crystal & system & theory & remark & zero-point correction to the activation barrier (from the adsorbed state) [eV] & zero-point correction to the transition-state energy (relative to the separated reactants) [eV] \\
\hline
clean Si(001)-2×1 & reaction Si3H8(g) → Si2H5* + SiH3* (dissociative adsorption; the two halves go to facing atoms of two dimer rows) at whichever two nearby dimer atoms give the lowest path (bare Si and bare Si), 2.36 nm² cell & r²SCAN+rVV10 & its electronic state is in doubt & -0.02 & -0.02 \\